1. a-InGaZnO (In:Ga:Zn = 2:1:3), O atom (bonded to 2 Ga and 1 Zn; 3.54 Å from the defect) at an O vacancy holding one H (charge +1; as H on metal; the missing O was bonded to 2 In and 2 Zn; nearest metals Zn at 2.0 Å, In at 2.1 Å, In at 2.4 Å, Zn at 2.5 Å and Zn at 3.5 Å): r²SCAN (remark: such values missed their lab check; a learned potential made the glass) ¹⁷O quadrupolar coupling constant C_Q -4.20 MHz, EFG tensor asymmetry 0.54
2. a-Ga-Zn-O (cation ratio Ga:Zn = 5:1), O atom (bonded to 3 Ga; 3.19 Å from the defect) at interstitial H (charge -1; as a hydroxyl; nearest metals Ga at 2.4 Å, Ga at 2.5 Å, Ga at 2.9 Å, Ga at 3.0 Å and Ga at 3.2 Å): r²SCAN (remark: such values missed their lab check; a learned potential made the glass; metals trap two of the electrons; includes a lasting rearrangement of the glass; the sign means little, as η is near 1) ¹⁷O quadrupolar coupling constant C_Q 4.42 MHz, EFG tensor asymmetry 0.93
3. a-In-Zn-O (cation ratio In:Zn = 1:5), O atom (bonded to 2 In and 2 Zn; 3.02 Å from the defect) at an O vacancy holding one H (charge +1; as H on metal; the missing O was bonded to 4 Zn; nearest metals Zn at 1.9 Å, Zn at 2.0 Å, Zn at 2.1 Å, Zn at 2.1 Å and Zn at 3.5 Å): LAK on r2SCAN geometries (remark: such values missed their lab check; a learned potential made the glass) ¹⁷O quadrupolar coupling constant C_Q 2.47 MHz
4. a-In-Zn-O (cation ratio In:Zn = 1:2), O atom (bonded to 3 In and 2 Zn at 1.95 to 2.48 Å), quenched structure 7, no defects: HSE06 on r2SCAN geometries (remark: such values missed their lab check; a learned potential made the glass) ¹⁷O quadrupolar coupling constant C_Q 2.23 MHz
5. amorphous In-Ga-Zn oxide (In:Ga:Zn = 1:2:1), O atom (bonded to 1 Ga and 2 Zn; 3.53 Å from the defect) at interstitial H (charge +1; as a hydroxyl; nearest metals Ga at 2.3 Å, Ga at 2.6 Å, In at 2.7 Å, Ga at 2.8 Å and In at 3.0 Å): r²SCAN (remark: such values missed their lab check; a learned potential made the glass) ¹⁷O quadrupolar coupling constant C_Q 4.93 MHz, EFG tensor asymmetry 0.61
6. a-InGaZnO (In:Ga:Zn = 3:2:1), O atom (bonded to 2 In and 2 Ga at 1.88 to 2.39 Å), quenched structure 4, no defects: HSE06 on r2SCAN geometries (remark: such values missed their lab check; a learned potential made the glass) ¹⁷O quadrupolar coupling constant C_Q -2.46 MHz
7. a-In-Ga-O (cation ratio In:Ga = 1:5), O atom (bonded to 3 Ga at 1.88 to 1.95 Å) (the lower in coupling of 2 such), quenched structure 8, no defects: HSE06 on r2SCAN geometries (remark: such values missed their lab check; a learned potential made the glass) ¹⁷O quadrupolar coupling constant C_Q 4.68 MHz
8. a-InGaZnO (In:Ga:Zn = 1:4:1), O atom (bonded to 1 In and 2 Ga; 3.88 Å from the defect) at interstitial H (charge -1; as a hydroxyl; nearest metals Ga at 2.3 Å, Ga at 2.4 Å, Ga at 2.6 Å, Ga at 2.7 Å and Ga at 2.8 Å): r²SCAN (remark: such values missed their lab check; a learned potential made the glass; metals trap two of the electrons, and in HSE06 such forms are almost never as stable as charge +1; includes a lasting rearrangement of the glass) ¹⁷O quadrupolar coupling constant C_Q 4.87 MHz, EFG tensor asymmetry 0.82
9. a-Ga-Zn-O (cation ratio Ga:Zn = 2:1), O atom (bonded to 2 Ga and 2 Zn at 1.91 to 2.08 Å), quenched structure 5, no defects: HSE06 on r2SCAN geometries (remark: such values missed their lab check; a learned potential made the glass; the sign means little, as η is near 1) ¹⁷O quadrupolar coupling constant C_Q 2.01 MHz
10. amorphous In-Zn oxide (In:Zn = 1:1), O atom (bonded to 3 In and 1 Zn; 3.43 Å from the defect) at interstitial H (charge +1; as a hydroxyl; nearest metals In at 2.4 Å, Zn at 2.4 Å, In at 2.7 Å, Zn at 2.7 Å and In at 2.7 Å): HSE06 on r2SCAN geometries (remark: such values missed their lab check; a learned potential made the glass; the sign means little, as η is near 1) ¹⁷O quadrupolar coupling constant C_Q 1.85 MHz
11. amorphous In-Ga-Zn oxide (In:Ga:Zn = 1:3:2), O atom (bonded to 2 In, 1 Ga and 1 Zn; to 2 In and 1 Ga without the defect; 3.21 Å from the defect) at interstitial H (charge +1; as a hydroxyl; nearest metals Ga at 2.4 Å, Ga at 2.5 Å, Ga at 2.5 Å, Zn at 2.6 Å and In at 3.1 Å): r²SCAN (remark: such values missed their lab check; a learned potential made the glass) ¹⁷O quadrupolar coupling constant C_Q 3.50 MHz, EFG tensor asymmetry 0.21
12. amorphous In-Ga-Zn oxide (In:Ga:Zn = 1:3:6), O atom (bonded to 4 Zn; 3.85 Å from the defect) at interstitial H (charge +1; as a hydroxyl; nearest metals Zn at 2.3 Å, Ga at 2.5 Å, Ga at 2.6 Å, Zn at 2.7 Å and Ga at 3.1 Å): LAK on r2SCAN geometries (remark: such values missed their lab check; a learned potential made the glass) ¹⁷O quadrupolar coupling constant C_Q -1.05 MHz
13. a-InGaZnO (In:Ga:Zn = 4:1:1), O atom (bonded to 2 In and 2 Ga; 2.88 Å from the defect) at interstitial H (charge +1; as a hydroxyl; nearest metals In at 2.5 Å, In at 2.6 Å, In at 2.6 Å, In at 2.7 Å and Ga at 2.8 Å): LAK on r2SCAN geometries (remark: such values missed their lab check; a learned potential made the glass) ¹⁷O quadrupolar coupling constant C_Q 0.94 MHz
14. a-InGaZnO (In:Ga:Zn = 10:1:1), O atom (bonded to 2 In and 1 Zn; 2.80 Å from the defect) at interstitial H (charge -1; as H on metal; nearest metals In at 1.8 Å, Zn at 2.2 Å, In at 2.8 Å, In at 3.2 Å and In at 3.2 Å): LAK on r2SCAN geometries (remark: such values missed their lab check; a learned potential made the glass; usually not the lowest form at this charge; includes a lasting rearrangement of the glass) ¹⁷O quadrupolar coupling constant C_Q 4.53 MHz
15. reduced-density amorphous InGaZnO4 (ρ = 4.75 g cm⁻³), O atom (bonded to 1 Ga and 2 Zn; 3.34 Å from the defect) at two interstitial H from a split H2 (charge 0; as one H on metal and a hydroxyl; the metals nearest to either H are In at 1.7 Å, Zn at 2.4 Å, Zn at 2.4 Å, In at 2.8 Å and Zn at 3.4 Å): HSE06 on r2SCAN geometries (remark: such values missed their lab check; a learned potential made the glass; the structure isn't a minimum in HSE06) ¹⁷O quadrupolar coupling constant C_Q 5.29 MHz
16. a-Ga-Zn-O (cation ratio Ga:Zn = 1:1), O atom (bonded to 2 Ga and 2 Zn; to 1 Ga and 2 Zn without the defect; 3.63 Å from the defect) at interstitial H (charge -1; as a hydroxyl; nearest metals Zn at 2.4 Å, Zn at 2.4 Å, Zn at 2.5 Å, Zn at 2.6 Å and Ga at 2.7 Å): LAK on r2SCAN geometries (remark: such values missed their lab check; a learned potential made the glass; metals trap two of the electrons; includes a lasting rearrangement of the glass) ¹⁷O quadrupolar coupling constant C_Q 1.49 MHz
17. a-InGaZnO (In:Ga:Zn = 2:1:2), O atom (bonded to 2 In and 2 Zn; 2.62 Å from the defect) at an O vacancy with one H 2.2 Å away (charge -1; as H on metal; the missing O was bonded to 3 In and 1 Ga; the metals nearest to the vacant site are Ga at 1.6 Å, In at 2.2 Å, In at 2.5 Å, In at 2.5 Å and Ga at 3.4 Å): r²SCAN (remark: such values missed their lab check; a learned potential made the glass; it may ionize in a larger cell; metals trap two of the electrons, and in HSE06 such forms are almost never as stable as charge +1) ¹⁷O quadrupolar coupling constant C_Q 2.24 MHz, EFG tensor asymmetry 0.30
18. a-InGaZnO (In:Ga:Zn = 5:1:3), O atom (bonded to 3 In and 1 Zn at 1.98 to 2.27 Å), quenched structure 6, no defects: r²SCAN (remark: such values missed their lab check; a learned potential made the glass) ¹⁷O quadrupolar coupling constant C_Q -2.26 MHz, EFG tensor asymmetry 0.58
19. a-In-Zn-O (cation ratio In:Zn = 2:1), O atom (bonded to 2 In and 2 Zn; 2.86 Å from the defect) at interstitial H (charge +1; as a hydroxyl; nearest metals In at 2.6 Å, Zn at 2.6 Å, In at 2.7 Å, In at 2.7 Å and In at 3.0 Å): r²SCAN (remark: such values missed their lab check; a learned potential made the glass; includes a lasting rearrangement of the glass) ¹⁷O quadrupolar coupling constant C_Q 1.92 MHz, EFG tensor asymmetry 0.56
20. a-In-Zn-O (cation ratio In:Zn = 5:1), O atom (neighbours In at 2.15 Å (which has 5 O), In at 2.19 Å (6 O), In at 2.19 Å (6 O), In at 2.38 Å (6 O); 3.39 Å from the defect) at an O vacancy holding one H (charge +1; as H on metal; the missing O was bonded to 2 In and 1 Zn; nearest metals Zn at 1.9 Å, In at 2.2 Å, In at 2.6 Å, Zn at 2.7 Å and In at 3.3 Å): LAK on r2SCAN geometries (remark: such values missed their lab check; a learned potential made the glass; includes a lasting rearrangement of the glass) ¹⁷O quadrupolar coupling constant C_Q -1.63 MHz, EFG tensor asymmetry 0.13
21. a-In-Ga-O (cation ratio In:Ga = 1:1), O atom (neighbours Ga at 1.92 Å (which has 4 O), In at 2.15 Å (5 O), In at 2.25 Å (6 O), In at 2.34 Å (6 O); 3.96 Å from the defect) at an O vacancy (charge +2; the missing O was bonded to 1 In and 2 Ga; nearest metals Ga at 2.1 Å, In at 2.3 Å, Ga at 2.4 Å, Ga at 3.0 Å and In at 3.5 Å): HSE06 on r2SCAN geometries (remark: such values missed their lab check; a learned potential made the glass) ¹⁷O quadrupolar coupling constant C_Q 4.00 MHz, EFG tensor asymmetry 0.33
22. amorphous In-Ga oxide (In:Ga = 2:1), O atom (bonded to 2 In and 2 Ga; 3.63 Å from the defect) at an O vacancy (charge +2; the missing O was bonded to 3 In; nearest metals In at 1.8 Å, In at 2.1 Å, In at 2.5 Å, In at 3.3 Å and Ga at 3.3 Å): HSE06 on r2SCAN geometries (remark: such values missed their lab check; a learned potential made the glass; includes a lasting rearrangement of the glass) ¹⁷O quadrupolar coupling constant C_Q -3.54 MHz
23. amorphous In2O3 (a-In2O3), O atom (bonded to 3 In; 3.66 Å from the defect) at an O vacancy with one H 2.5 Å away (charge -1; as H on metal; the missing O was bonded to 3 In; the metals nearest to the vacant site are In at 1.7 Å, In at 2.0 Å, In at 2.5 Å, In at 3.3 Å and In at 4.0 Å): r²SCAN (remark: such values missed their lab check; a learned potential made the glass; it may ionize in a larger cell; metals trap two of the electrons, and in HSE06 such forms are almost never as stable as charge +1) ¹⁷O quadrupolar coupling constant C_Q 4.30 MHz, EFG tensor asymmetry 0.58
24. amorphous Ga2O3 (a-Ga2O3), O atom (neighbours Ga at 1.85 Å (which has 4 O), Ga at 1.85 Å (4 O), Ga at 1.94 Å (4 O); 2.19 Å from the defect) at an O vacancy holding one H (charge +1; as H on metal; the missing O was bonded to 3 Ga; nearest metals Ga at 1.8 Å, Ga at 2.2 Å, Ga at 2.3 Å, Ga at 3.1 Å and Ga at 3.6 Å): LAK on r2SCAN geometries (remark: such values missed their lab check; a learned potential made the glass) ¹⁷O quadrupolar coupling constant C_Q 5.82 MHz, EFG tensor asymmetry 0.15